Computed values

Within PBEsol on HSE06 geometries, Sr on Hf's site next to Ta on Hf's site in HfZrO4 in Pc (polar orthorhombic phase, Hf and Zr in alternate (001) planes, charge -2, spin 1/2, about C1 symmetry, nucleus: Sr with 8 O at 2.26 to 3.08 Å, part of the defect, 3.52 Å from the atom with the most spin) (remark: the sign means little, as η is near 1) is found to have a nuclear quadrupole coupling constant of ⁸⁷Sr of -44.5 MHz.

Within r²SCAN on HSE06 geometries, the Al_{La}-Sr_{La} complex in hexagonal lanthanum(III) oxide (charge 0, spin 1/2, about C1 symmetry, nucleus: Sr with 6 O at 2.39 to 2.81 Å, part of the defect, 5.46 Å from the atom with the most spin) (remark: a lower, rearranged state exists) is found to have a nuclear quadrupole coupling constant of ⁸⁷Sr of 89.3 MHz and a local spin population from Voronoi analysis of 0.000 electrons.